Compound; Space group; Case; Theory; Result
HgMg4Te5; R-3m; -; HSE; average DOS within approximately ±0.2 eV of the Fermi level 0.117 states/eV per atom
Au2PdSn4; R-3m; -; GGA-PBEsol; lowest q = 0 optical phonon frequency ν_opt (minus sign if imaginary) 26.91 cm^-1
C5CuFeN6O; I4mm; biaxially strained by +0.8% in the (110) plane; HSE; calculated Eg 3.91 eV
Ti2SiC; P63/mmc; -; GGA-PBEsol; calculated Eg 0.00 eV